Simulation summary

Within harmonic transition-state theory on r2SCAN+rVV10//rev-vdW-DF2, the reaction CH3C(C)CH* → CH3C(C)C* + H* on Ru(0001) (remark: the same calculation in rev-vdW-DF2 missed its lab check on barriers) is found to have a lg(k_fwd/s⁻¹) at 200 °C of 7.5, a lg(k_fwd/s⁻¹) at 300 °C of 8.5, a lg(k_fwd/s⁻¹) at 400 °C of 9.2 and a log10 of the backward rate constant in site⁻¹ s⁻¹ at 300 °C and unit coverages of 8.0.